First-principles data

crystal & system & functional & remark & electron affinity χ [eV] \\
\hline
Sn3GeSSe7 & sheet & PBE+D3(BJ) & doubtful & 5.54 \\
Bi$_2$Te$_3$ & two-dimensional (2D) nanosheet & PBE+D3(BJ) & - & 4.32 \\
CdSeMoO$_6$ & two-dimensional (2D) nanosheet, in-plane strain: -3%, biaxial & r2SCAN & - & 5.09 \\
Sb$_2$S$_3$ & two-dimensional (2D) nanosheet, +2.4% uniaxial strain along the shortest lattice vector & PBE & - & 5.35 \\
SnGeSe$_2$ & two-dimensional (2D) nanosheet, in-plane strain: +4.8%, biaxial & LAK & doubtful & 3.66 \\
MoO$_2$ & two-dimensional (2D) nanosheet & optB88-vdW & - & 6.13 \\
ScAsSe2Te & sheet & LDA & doubtful & 5.16 \\
HfSnS4 & sheet & PBE & - & 6.25 \\
BiGeSbTe4 & free-standing 2D crystal, +1.5% uniaxial strain along a shortest lattice vector & r2SCAN & doubtful: the k-points may have missed a band edge, or a crossing of bands & 4.30 \\
Ga$_2$TeSe & two-dimensional (2D) nanosheet, +3% uniaxial strain along the shortest lattice vector & r2SCAN & doubtful & 4.23 \\
In$_6$TeS$_2$Se$_3$ & two-dimensional (2D) nanosheet, in-plane strain: +2.4%, biaxial & LAK & doubtful & 4.35 \\
WMoS$_4$ & two-dimensional (2D) nanosheet & r2SCAN & - & 4.23 \\
Bi$_2$InSbS$_6$ & two-dimensional (2D) nanosheet & LDA & doubtful & 5.45 \\
HfSSe & sheet & HSE06 & - & 4.76 \\
PbSnO$_2$ & two-dimensional (2D) nanosheet, in-plane strain: +2%, biaxial & PBE0@PBE & doubtful & 2.65 \\
MoSTe & two-dimensional (2D) nanosheet & PBE & doubtful & 3.39 \\
HfSnS$_2$Se$_2$ & two-dimensional (2D) nanosheet & HSE06 & - & 6.08 \\
NiClI & sheet, +2.4% biaxial strain in its plane & PBEsol & doubtful & 4.83 \\
WS$_2$ & two-dimensional (2D) nanosheet & LAK & - & 4.03 \\
HfZrS$_4$ & two-dimensional (2D) nanosheet & PBE & - & 5.33 \\
Ge$_2$SSe & two-dimensional (2D) nanosheet, in-plane strain: -1.2%, biaxial & LDA & - & 3.51 \\
TiSnS4 & sheet, on the lattice of ZrSnS4 & RPBE & - & 6.32 \\
In$_2$SeS & two-dimensional (2D) nanosheet & r2SCAN & doubtful & 4.26 \\
MnTiCl$_6$ & two-dimensional (2D) nanosheet & HSEsol & - & 5.31 \\
GeBi$_2$Te$_4$ & two-dimensional (2D) nanosheet, +0.8% in-plane uniaxial strain perpendicular to the shortest lattice vector & PW91 & - & 4.06 \\
W$_2$SeTe$_3$ & two-dimensional (2D) nanosheet, in-plane strain: +1.5%, biaxial & PBEsol & doubtful & 4.51 \\
GeSb$_2$S$_4$ & two-dimensional (2D) nanosheet & PBE & doubtful & 5.01 \\
Ga$_6$Se$_5$S & two-dimensional (2D) nanosheet & PBE0@PBE & doubtful & 2.97 \\
BSb & two-dimensional (2D) nanosheet & PBE & - & 4.19 \\
CaZnCl$_4$ & two-dimensional (2D) nanosheet, in-plane strain: +1.5%, biaxial & r2SCAN & - & 3.70 \\
Sb$_2$Te$_3$ & two-dimensional (2D) nanosheet & PBE+D4 & - & 4.13 \\
Sc2SeTe2 & sheet, +3% uniaxial strain in its plane, at right angles to a shortest lattice vector & PBEsol & - & 4.71 \\